DFT results

Within DFT (PBEsol), a (100) surface slab of TlHF2 (slab thickness of about 9 Å, indexed in the ordered cell, F atoms nearest the surface replaced with Br) is found to have an IP of 7.0 eV.
A substitutional silver impurity at the copper site in Rh3Cu (I4/mmm, #139) (1-in-8 replacement) was studied in r2SCAN meta-GGA, where its substitutional energy equals 0.9 eV.
Within EAM (force field), Co5Al3 (Cmmm, #65) is found to have a bulk modulus K of 133 GPa.
Ta3NbV (C2/m, #12) was studied in DFT-LDA, where its calculated band gap equals 0.0 eV.
Neutral antisite hafnium on the zirconium sublattice (next to 6 Bi, 2 Hf and 2 Zr) in HfZr3Bi4 (Pmmn, #59) (32-atom cell, μi = μi(pure element)) was studied in r2SCAN+SOC (remark: doubtful: it includes the strain energy of another functional's geometry), where its energy of formation equals 0.4 eV.
Lu5ScZn5Si (Cmm2) was studied in r2SCAN meta-GGA, where its D_calc equals 8.739 g/cc, its average distance from each atom to its closest neighbor equals 2.922 Å, its lattice parameter a equals 4.846 Å, its unit cell dimension b equals 14.61 Å, its lattice parameter c equals 6.843 Å and its average bond length from Sc to its 8 closest atoms equals 2.971 Å.
Within DFT (PBEsol), the Pd3Zn2Al2(0001) surface (R-3m, #166) (20.4 Å thin film) is found to have a work function Φ of 4.4 eV.
Ta2PdS6 (C2/m, #12) was studied in DFT-LDA, where its electronic density of states near the Fermi level (within about 0.4 eV) equals 0.146 states/eV per atom.
Nb2W3MoC6 (Pmm2, #25) was studied in MS1 (remark: doubtful: it includes the strain energy of another functional's geometry), where its enthalpy of formation equals 0.0 eV per atom.
Within EAM (force field), Ti4Mo3 (C2/m, #12) is found to have a Hill shear modulus of 69.28 GPa, an E_VRH of 179.3 GPa, a Poisson's ratio νH in the Hill approximation of 0.294, a vL (polycrystal) of 5.920 km s⁻¹, a S-wave velocity of the polycrystalline material of 3.195 km s⁻¹ and a Debye temperature ΘD from the average sound velocity of 414.9 K.
A substitutional gallium impurity at the tin site (site 4 of 6) in Sn6Ge5Si (P3m1, #156) (1-in-24 replacement) was studied in DFT-LDA (remark: doubtful: the average over energy may be far from the value at the Fermi level itself, and can even change the other way), where its electronic density of states near the Fermi level (within about 0.4 eV) equals 0.155 states/eV per atom.
Within HISS, the Cs2SrMnBr6(10-10) surface (P-3m1, #164) (20.0 Å thin film) is found to have an IP of 6.6 eV.